crystal  space group  system  expt.  method  result
MnCuCl3  Pnma  -  -  r2SCAN+U+rVV10  average volume per atom 21 Å³ per atom
Al3Au2Sr  C2/m  -  -  r2SCAN  formation enthalpy -0.6 eV atom⁻¹
AlFe5Si4  P4/mmm  -  -  r2SCAN  incompressibility 258 GPa
Al3Th  P63/mmc  -  -  r2SCAN  average energy of a set of vacancies 1.38 eV
Pd2SrLiAs2  P-3m1  (01-13)-oriented surface  -  r2SCAN  WF 4.2 eV
Cd5SeS4  Cmc21  -  -  r2SCAN+rVV10  incompressibility 61 GPa
indium phosphide  -  -  band gap 1.35 eV (sphalerite, at Γ)  DD-RSH-CAM with spin-orbit coupling  calculated band-gap energy 1.4 eV
PdYSi  Pmmn  -  -  r2SCAN  modulus of rigidity 58 GPa; Young's modulus 150 GPa